Within LAK ΔSCF on r²SCAN geometries, a metal with a share of the trapped electrons at an O vacancy holding one H (charge -1; with two electrons trapped on metals) in low-density amorphous structure of InGaZnO4 at 5.24 grams per cubic centimetre (remark: not checked against measurements; a learned potential made the glass; some sites may ionize in a larger cell; some sites include a lasting rearrangement of the glass; most sites are probably less stable than at charge +1) is found to have a 1σ spread of the In 3d core-level binding-energy shift over 23 sites where that atom is In of 0.38 eV.